With DFT (r2SCAN), we obtain for SnSi4O(AsO4)6 (space group R3) a magnetic moment of 0.00 μ_B/atom.